Within HSE06 (partly with r2SCAN force constants) + T-matrix and Boltzmann transport, I on Ge's site in diamond-cubic Ge in Fd-3m (charge +1, no free-carrier scattering, 1e20 defects/cm³, 300 K, relaxation-time approximation) (remark: the same calculation in r2SCAN missed its lab check on dopants that give free carriers; rough, as its electronic state depends on the k-points; the force constants are rough) is found to have a phonon frequency at 50% cumulative lattice thermal conductivity of 0.86 THz and a phonon MFP Λ at κ_cum/κL = 50% of 980 nm.
a V_O–N pair near the Al2O3/Al0.25Ga0.75N(0001) heterointerface (amorphous Al2O3 on Al0.25Ga0.75N(0001) (Ga face), interface no. 1, 0.8 Å from the interface into the Al2O3) was studied in HSE06 (remark: one site in one model; not checked against measurements), where its E_bind of N (isolated-atom reference, positive = stable against loss of the atom), same charge +1 with and without the atom equals 4.09 eV, its E_bind of N (isolated-atom reference, positive = stable against loss of the atom), same charge 0 with and without the atom equals 5.07 eV and its binding energy relative to an isolated N atom with the Fermi level at the conduction band minimum of Al0.25Ga0.75N (positive = bound) equals 6.34 eV.
The reaction N-H* + WF6 → N-WF5* + HF (first ligand exchange) on α-cristobalite SiO2(101) with NH2 at an areal density of 4.9 × 10¹⁴ cm⁻² (periodic cell with a 1.63 nm² cross section) was studied in HSE06-D3(BJ)//r2SCAN+rVV10 (remark: the surface is metastable, as it has a lower form), where its computed band gap of the thin slab before the reaction step (surface states included) equals 6.05 eV, its highest occupied orbital energy E_HOMO of the unreacted slab (vacuum level at zero) equals -6.70 eV, its pre-reaction slab LUMO (vs. vacuum) equals -0.64 eV, its computed thin-slab band gap with surface states for the product surface after any gaseous product has desorbed equals 2.93 eV, its post-reaction HOMO level of the slab relative to E_vac (any gaseous by-product removed) equals -7.15 eV and its E_LUMO − E_vac of the slab after reaction, with any gaseous byproduct removed equals -4.22 eV.
Within rev-vdW-DF2, the reaction Al(MeCp)I* → Al(MeCp)* + I* on Al-terminated D023-ZrAl3(110) (remark: this method puts whole depositions too far uphill) is found to have a reaction energy relative to isolated adsorbed species, without coadsorbate interactions of -0.15 eV.
the reaction SiH3N(CH3)2* → N(CH3)2* + SiH3* on Si-terminated C54-TiSi2(111) precovered with 8.8 Br per nm² (1.36 nm² cell) was studied in RPBE//rev-vdW-DF2 (remark: the layer has a lower arrangement that the search missed; the surface itself rearranges; the layer rearranges into a higher form than its reference, and a lower one may exist; the search may have missed a lower arrangement of the layer; may include a further rebuilding of the surface; the layer is metastable; only an estimate, as no saddle converged; it binds differently on the clean surface; the clean surface's value is doubtful), where its ΔETS relative to the clean surface (gas-phase reference for both) equals 3.45 eV.
Within DD-PBE0 on HSE06 geometries, the Sc_Hf–V_O pair in polar orthorhombic hafnium dioxide in Pca2_1 (charge +2, spin 1/2, on the O site with 3 Hf at a mean 2.10 Å, about C1 symmetry, nucleus: O with 3 Hf at 2.03 to 2.26 Å, 2.54 Å from the atom with the most spin) (remark: the electron may be partly the host's own) is found to have a ¹⁷O Fermi contact term of -16.0 MHz, an anisotropic ¹⁷O hyperfine coupling constant b (A∥ = a + 2b) of -19.9 MHz and a net spin within the atom's Voronoi cell of 0.117 electrons.
Within BEEF-vdW on rescaled rev-vdW-DF2 geometries, N out-diffusion at the Rh(100) surface (6 N* per cell, areal density 10.4 nm⁻², weakest-binding N emerging from its minimum-energy site ≤ 2.15 Å deep to its minimum-energy surface site, other N* staying adsorbed) (remark: not checked against measurements; a whole plane shifted sideways, so it may depend on the slab's size; metastable, as a structure with one of the layer's atoms under the surface lies lower; a lower route may have been missed) is found to have a ZPE-uncorrected overall barrier of 0.40 eV.
Within r2SCAN, Ag segregant at the N-terminated Mo(110)/WC-type TaN(0001) coincidence interface (substituting on the most compressed Mo site, one solute atom per 1.05 nm², matched at 15:14 surface cells, rotated by 0.4°, TaN strained by 1.4% and -0.7%) (remark: not checked against measurements; an idealized interface, with no sites tried inside the TaN) is found to have an E_seg relative to a substitutional site in bulk Mo (negative if bound) of 0.32 eV.
Within LC-ωPBE-D3(BJ)/SMD//B3LYP-D4, the reaction of Si(OH)F2-NHSiH3 (Si3N4 cluster model) with two HF in water to break the Si–N bond (associative reaction path, 1 M etchant as a preformed complex, 3 added explicit waters) (remark: this method missed its lab check; ωB97M-V's Si-N barriers are far below those from measured etch rates) is found to have a ΔG‡(25 °C, largest rise from reactants or any earlier minimum) of 40.5 kJ mol⁻¹ and a lg(k/s⁻¹) per bond from Eyring theory at 25 °C and c(preassociated etchant) = 1 mol/L of 5.7.
Within DD-PBE0, interstitial hydrogen in amorphous indium gallium magnesium oxide (In:Ga:Mg = 1:1:1) (site-averaged) (remark: a learned potential made the glass; not checked against measurements; leaves out levels buried in the valence band, so may be too shallow; some of its traps are shallow in r2SCAN, and may ionise in a larger cell) is found to have a filled defect level Ed − E_CBM (Kohn-Sham), charge -1, as a hydroxyl beside two trapped electrons of -2.36 eV.
Within r2SCAN+rVV10//rev-vdW-DF2, Ru(dmpd)2(ads) → Ru(CH3C(CH)CHC(CH2)CH3)(dmpd)(ads) + H(ads) on Ru(10-15) bearing 5.9 NH per square nanometre (1.69 nm² cell, dmpd: 2,4-dimethylpentadienyl) (remark: the same calculation in rev-vdW-DF2 missed its lab check on clean surfaces' barriers; the layer rearranges into a higher form than its reference, and a lower one may exist; the search may have missed a lower arrangement of the layer) is found to have a reaction barrier measured from the adsorbed reactant of 0.22 eV and an apparent activation energy relative to the gas-phase reactant of -1.98 eV.
Si–Si bond rupture in aqueous medium with OH⁻ as the etching species (silicon represented by the cluster SiH(SiH3)2–SiH3) (4 additional explicit water molecules, 1 M etchant, associative mechanism) was studied in ωB97M-V/SMD//B3LYP-D4 (remark: this method missed its lab check; the change with temperature is unreliable), where its ΔG‡(80 °C, largest rise from reactants or any earlier minimum) equals 66.5 kJ mol⁻¹ and its log10 of the Eyring rate constant per bond (s⁻¹) at 80 °C and 1 M etchant equals 3.0.
Within r2SCAN+rVV10, a loss peak (mostly the bend of NH bonded to two Si) in the infrared difference spectrum (after less before, reacting groups only, field normal to the surface, 20 cm-1 line width) of the step N-H* + MoF6 → N-MoF5* + HF on β-Si3N4(0001) with 6.0 NH2 and 6.0 NH per nm² (1.5 nm² cell) (remark: not checked against measurements; other bonds also changed, which the equation doesn't show; the product may have lower forms) is found to have a magnitude of the negative IR difference peak per cell, as the intensity of one line of equal height of 30 km/mol.
gaseous SeH(SMe) (name: hydrido(methanethiolato)selenium) was studied in binary-encounter-Bethe (BEB) theory on G0W0 levels//ωB97X-D3(BJ) (remark: not checked against measurements), where its total electron ionization cross section at 70 eV equals 12.1 Å², its total electron ionization cross section at 100 eV equals 11.2 Å², its total electron ionization cross section at 200 eV equals 8.40 Å², its total electron ionization cross section at 500 eV equals 4.69 Å² and its total electron ionization cross section at 1000 eV equals 2.79 Å².
An O atom (bonded to 3 In at 2.03 to 2.11 Å) in amorphous In-Zn-O with In:Zn = 5:1 (defect-free, melt-quenched sample 5) was studied in r2SCAN (remark: such values missed their lab check; a learned potential made the glass), where its ¹⁷O C_Q equals 2.78 MHz and its ηQ equals 0.31.
Within optB86b-vdW, 5L WS2 (AbA/BaB/AbA/BaB/AbA stacking) (site order: bottom to top, uppercase = anion) (remark: not checked against measurements; this method probably binds layers somewhat too strongly) is found to have an interlayer adhesion energy per interface of 25.41 meV/Å^2.
A surface C atom (bonded to 3 H, and to C of the adsorbate; 2.5 Å above the adsorbate-free surface's top heavy atom) beside reacted C2H4 (turned into C3H7 (with CH3 from the slab, on Si)) on Si(111), with one CH3 on each top Si atom (coverage 0.87 per nm²) was studied in r2SCAN on r2SCAN+rVV10 geometries (remark: other products may be lower), where its ground-state QTAIM charge of C equals 0.03 e and its QTAIM charge of C in the presence of the core hole, including the hole's charge equals -1.09 e.
Within HSE06 ΔSCF on r2SCAN geometries, the O atom (of those within 4 Å) whose 1s level changes most at an O vacancy holding one H (charge +1) in amorphous In-Ga-Zn-O (In:Ga:Zn = 2:3:1) (remark: not checked against measurements; a learned potential made the glass; some sites include a lasting rearrangement of the glass) is found to have a 1-sigma scatter of the oxygen 1s core-electron binding energy shift (ΔCEBE) across 24 sites of 0.37 eV.
Within r2SCAN, an O atom (bonded to 1 In and 2 Ga; 3.19 Å from the defect) at an O vacancy holding one H (charge -1; as H on metal; the missing O was bonded to 2 Ga; nearest metals Ga at 1.4 Å, Ga at 1.7 Å, Ga at 2.6 Å, In at 2.9 Å and In at 3.5 Å) in amorphous In-Ga-O with In:Ga = 1:2 (remark: such values missed their lab check; a learned potential made the glass; metals trap two of the electrons, and in HSE06 such forms are almost never as stable as charge +1) is found to have a ¹⁷O C_Q of 5.24 MHz and a ηQ of 0.21.
Within LDA, w-ZnO:Be with Be at 8.33% of cation sites ((0001) layer under equibiaxial strain of 0%, one Zn44Be4O48 special quasi-random cell, domain-wall-free polarity inversion through the h-BN-like layered structure) (remark: not checked against measurements) is found to have a transition-state energy for polarization switching, relative to the initial polar state of 263.8 meV per formula unit, an energy difference between the reversed and initial states at fixed dopant positions of 0.0 meV per formula unit and a spontaneous polarization Ps (half the switched charge along c) of 90.7 μC/cm2.
bond scission in SiCl2OCH3* to give CH3O* and SiCl2* on ZrSi2(021) with Si termination (axis convention c < a < b) was studied in harmonic transition-state theory on r2SCAN+rVV10//rev-vdW-DF2 (remark: the same calculation in rev-vdW-DF2 missed its lab check on barriers), where its lg(k_fwd/s⁻¹) at 200 °C equals -0.2, its lg(k_fwd/s⁻¹) at 300 °C equals 2.0, its lg(k_fwd/s⁻¹) at 400 °C equals 3.6 and its log10 of the site-normalized backward rate constant in s⁻¹ at unit coverages, 300 °C equals -0.4.
Within r2SCAN, La on Zr's site next to interstitial H in HfZrO4 in Pc (polar orthorhombic phase, Hf and Zr in alternate (001) planes, charge 0, C1 symmetry, local vibrational mode: the highest of 2, mainly a stretch of O-H) (remark: the neighbours' giving way would lower it by roughly 1%) is found to have a ν_anh(0→1) of the uncoupled mode of 3402 cm^-1, an anharmonic first-overtone frequency of 6609 cm^-1, an anharmonic fundamental frequency with H replaced by D of 2510 cm^-1, an anharmonicity-corrected H/D isotopic wavenumber ratio of 1.355 and a (ν_anh − ν_harm)/ν_harm of -5.2 %.
Within r2SCAN, a Ga atom (bonded to 4 O at 1.81 to 1.88 Å) (the 2nd highest in coupling of 4 such) in amorphous Ga-Zn oxide (Ga:Zn = 5:1) (defect-free, quenched sample 6) (remark: such values missed their lab check; a learned potential made the glass) is found to have a ⁷¹Ga quadrupole coupling constant (C_Q) of 14.2 MHz and a ηQ of 0.47.
Within r2SCAN, H_i in the interfacial region of Si2N2O on Si(001) (within amorphous Si2N2O, 0.8 Å off interface 1, attached to 1 Si in charge state q = +1, to 1 Si in charge state q = -1) (remark: one site in one model; shallow levels aren't counted; includes a wider rearrangement of the stack) is found to have a thermodynamically stable charge state with the Fermi level at the Si valence band maximum of 1 e and an equilibrium charge state at EF = EC in Si of -1 e.
Within LAK on r2SCAN geometries, diamond (Fd-3m) with N on 3.12% of the C sites (5.5×10²¹ cm⁻³) (periodic array of neutral dopants, at the undoped r2SCAN lattice, site symmetry 3m, no spin-orbit coupling) (remark: not checked against measurements) is found to have a doping-induced shift of the lowest level of the split conduction band edge (minority spin) of -0.530 eV, a spectral weight of the lowest minority-spin CBM-derived level of 61 %, a ΔE on doping, 2nd-lowest split CBM level (minority spin) of 0.318 eV and a 2nd-lowest Ec sublevel spectral weight (minority spin) of 27 %.
Ru diffusion by exchange with a vacancy in ScAl in Pm-3m (on the Al sublattice, in a pair with one Al vacancy) was studied in RPBE on r2SCAN geometries (remark: not checked against measurements), where its solute–vacancy binding energy (positive = attractive) equals 0.12 eV.
Within r2SCAN+rVV10 on rescaled r2SCAN geometries, the V_N–Br complex in zirconium mononitride in Fm-3m (Br coordinated by 6 Zr and 12 N, vacancy formation energy included, Br referenced to Br2 gas and removed N to elemental N) (remark: not checked against measurements) is found to have an energy of solution ΔE_sol (ZPE not included) of 6.37 eV and a zero-point-corrected dissolution energy (zero-point term from r²SCAN) of 6.41 eV.
Within HSE06, an O vacancy with added 2 H near the interface of La-doped HfO2/SiO2 on Si(001) (0.2 Å into amorphous HfO2 from interface 2, the first SiO2/HfO2 interface) (remark: one site in one model) is found to have a net magnetic moment (spin only) in charge state 0 of 0.00 μ_B.
an As dangling bond (backed by one As, one Ga and one In) near the interface of Al2O3 on As-terminated In0.5Ga0.5As(001) (1.4 Å into the In0.5Ga0.5As from interface 2, the lower As-terminated (001) face of In0.5Ga0.5As against Al2O3, total charge 0, reaction: As-H + H′2 → As-H′ + HH′) was studied in RPBE (remark: one path at one site in one model; an end point may not be fully relaxed; not checked against measurements), where its EFS relative to isolated neutral passivated site + H2(g) equals 0.47 eV.
Within HSE06, the Ca_Al–Cu_i pair in α-aluminium oxide in R-3c (charge +1, spin 1/2, about C1 symmetry, nucleus: Cu with 6 O at 1.86 to 2.03 Å and 2 Al at 2.23 to 2.27 Å, part of the defect and with the most spin) (remark: not checked against measurements) is found to have a ⁶³Cu quadrupole coupling constant CQ of -117 MHz and a quadrupolar asymmetry parameter ηQ of 0.11.
Within HSE06, Cd on Ga's site next to F on N's site in wurtzite GaN in P63mc (in its lowest form at each charge) (remark: not checked against measurements) is found to have a lowest principal elastic dipole moment at charge -1 and EF = Ev (positive sign: defect expands the lattice) of 9.1 eV, a median eigenvalue of Pij for q = -1 and EF = Ev (positive = lattice expansion) of 12.7 eV and a highest principal component of the elastic dipole tensor, P_max (charge state -1, Fermi level at the valence band maximum, positive for expansion of the host) of 23.7 eV.
Within RPBE//rev-vdW-DF2, bond cleavage in ScI3* yielding ScI2* and I* on the Al/Sc-terminated (111) facet of Al3Sc decorated with Sc adatoms at 10.3 nm⁻² (simulation cell of 1.16 nm² in the surface plane) (remark: an adsorbed state may be short-lived; it may split as it lands; the saddle has no imaginary mode on a rigid slab; may include the slab's own magnetism) is found to have a reaction barrier measured from the adsorbed reactant of 0.48 eV.